Simulation summary

With DFT (r2SCAN), we obtain for interstitial Mo (Mo_i) in sinoite (Si2ON2) (remark: the spin is unsure; a lower state may be missing) a unpaired electrons (charge -3) of 1, a local moment on the Mo atom (charge +3, in its PAW sphere) of 2.62 μB, a local moment on the Mo atom (charge +2, in its PAW sphere) of 3.36 μB, a local moment on the Mo atom (charge +1, in its PAW sphere) of 4.03 μB, a local moment on the Mo atom (charge 0, in its PAW sphere) of 1.70 μB and a local moment on the Mo atom (charge -1, in its PAW sphere) of 0.92 μB.